MS2 run on NbMoSe3Te [P3m1], +2% biaxial strain in the (0001) plane finished: density of states within about 0.2 eV of the Fermi level = 0.520 states/eV per atom
PBE+D3(BJ) run on HfTiSe2Te2 [P3m1], -1.5% biaxial strain in the (0001) plane, other dimensions held finished: density of states within about 0.2 eV of the Fermi level = 0.366 states/eV per atom, energy relative to the unstrained cell = 4.606 meV/atom, mean in-plane stress, positive in tension = -1.814 GPa
DFT-PBEsol run on CoSi [F-43m] finished: density of states within about 0.2 eV of the Fermi level = 0.492 states/eV per atom, energy relative to the P213 structure = 1120 meV/atom
DFT-PBE run on Heusler MnNi2Sn, +2% uniaxial strain along [110] finished: density of states within about 0.2 eV of the Fermi level = 0.626 states/eV per atom, mean Fermi velocity = 4.472 10⁵ m/s, spin polarisation near the Fermi level = -26.55 %, largest spin moment on one atom = 3.656 μB
DFT-PBEsol run on Mn2CoCuSb2 [P-4m2], -1.5% biaxial strain in the (100) plane finished: density of states within about 0.2 eV of the Fermi level = 0.291 states/eV per atom, spin polarisation near the Fermi level = 81.14 %, largest spin moment on one atom = 3.572 μB, energy relative to the unstrained cell = 4.818 meV/atom, mean in-plane stress, positive in tension = -3.063 GPa
DFT-PBE run on YTiO3 [Pm-3m] finished: density of states within about 0.2 eV of the Fermi level = 0.394 states/eV per atom
LAK run on Ta2VCN2 [Amm2] finished: density of states within about 0.2 eV of the Fermi level = 0.186 states/eV per atom
DFT-PBEsol run on MnFePt6 [P4/mmm], +1.6% biaxial strain in the (100) plane finished: density of states within about 0.2 eV of the Fermi level = 0.852 states/eV per atom, spin polarisation near the Fermi level = 0.66 %, largest spin moment on one atom = 3.764 μB, energy relative to the unstrained cell = 6.876 meV/atom, mean in-plane stress, positive in tension = 4.548 GPa